First-principles data

According to rev-vdW-DF2, Si2H6 adsorbed on the Si-terminated (111) face of NiSi2 after preadsorption of 1.7 PF3 species per nm² (1.15 nm² cell) (remark: this method missed its lab check on clean surfaces) has an adsorption energy E_ads (negative = bound) of -0.42 eV and an E_ads − E_ads(clean surface), positive if weaker of -0.06 eV.
According to r2SCAN+rVV10, a substrate-free (0001) slab of 6 cation planes cut from hexagonal La2O3 (space group P-3m1) (indexed on a 3.9 × 3.9 × 6.1 Å cell, 2×2 cell, bare, doped with 1 Si for La and 1 N for O per 53 Å² cell, dopants in the second cation layer) (remark: not checked against measurements; the k-mesh can miss a band edge) has a depth of the valence band maximum below the vacuum level of the face near the dopants of 5.39 eV, an IP (far surface) of 4.99 eV, an EA (surface nearest the dopants) of 1.71 eV, an electron affinity (E_vac − E_C), far face of 1.32 eV and a calculated energy gap (counting any surface states) of 3.68 eV.
According to optB88-vdW//rev-vdW-DF2, the reaction Rh(EtCp)(cod)* → Rh(cod)* + (EtCp)* on Rh(211) precovered with 11.2 H per nm² (1.78 nm² cell, cod: 1,5-cyclooctadiene) (remark: the same calculation in rev-vdW-DF2 missed its lab check on clean surfaces' barriers; the clean surface was searched harder than the layer; it binds differently on the clean surface) has an E_TS(covered) − E_TS(clean), both relative to the gas phase of 0.66 eV.
According to r2SCAN, the P_Si–O_i pair in 4H-silicon carbide (space group P6_3mc) (4H polytype, charge -1, Cs symmetry, atom: the defect's O, with 1 P and 3 Si as neighbours) has a largest eigenvalue of the on-site force-constant matrix (all other atoms held fixed) of 25.2 eV/Å², a self-force constant along the middle principal axis with the rest of the lattice frozen of 22.4 eV/Å² and a minimum principal value of the onsite force-constant tensor Φ_ii (all other atoms clamped) of 21.9 eV/Å².